DFT results

## MgNiRhIn (space group F-43m)
r²SCAN results
calculated energy band gap: 0.0 eV

## hexagonal W₂MoSe₆ (space group P6₃/mcm)
r2SCAN+rVV10 results
bulk elastic modulus: 49 GPa

## Ti4Ta3Hg2B12 (space group P-3m1)
DFT-LDA results
theoretical density: 10.08 g/cm³
energy above the convex hull of competing phases: 75 meV atom⁻¹
total DOS at the Fermi energy: 0.28 per eV per atom

## Sc2SbSe2 (space group R-3m)
r2SCAN+rVV10 results
calculated energy band gap: 0.0 eV